Simulation summary

elementary step CCCH2O* + O* → CCCHO* + OH* on Cu(111) by r²SCAN+rVV10//rev-vdW-DF2 (remark: not checked against measurements) → reaction energy (each species adsorbed separately) -0.25 eV
dried amorphous SiO2 surface with strained, exposed Si and a free OH density of 1.4 nm⁻², C atom (in C3H6O; bonded to 3 H and C; 0.2 Å above the adsorbate-free surface's top heavy atom) of reacted acetone (inserted into a surface Si-O bond), coverage 0.69 × 10¹⁴ cm⁻² by HSE06 ΔSCF on r²SCAN+rVV10 geometries (remark: its lab check passed, but had no case like this; one small patch, and a learned potential made the glass; the surface is metastable, as it has a lower form; other products may be lower) → core-level C 1s binding energy (from the vacuum level of the adsorbate-free surface, calibrated to one measured line) 290.57 eV
Ag in Fm-3m, unsupported (100) film with a thickness of 1.85 nm, made, thickness of 9 atomic planes by PBEsol on rescaled r²SCAN geometries (remark: not checked against measurements) → excess energy over the bulk crystal (0 K) 0.126 eV/atom, excess energy per nominal surface area (0 K) 1.10 J/m²
amorphous InGaZnO4 quenched at 3 K/ps, O atom (bonded to 2 In and 1 Ga; 2.75 Å from the defect) at interstitial H (charge -1; as H on metal; nearest metals In at 1.8 Å, Ga at 2.7 Å, Zn at 2.9 Å, Ga at 2.9 Å and In at 2.9 Å) by r²SCAN (remark: not checked against measurements; a learned potential made the glass; usually not the lowest form at this charge; includes a lasting rearrangement of the glass; without the cell's charged background, about 0.2 eV higher per unit of positive charge; with the core hole its sign may differ) → initial-state O 1s binding-energy shift (relative to its element's mean in the defect-free film) -0.26 eV, initial-state O 1s binding-energy shift (relative to the same atom without the defect) -0.08 eV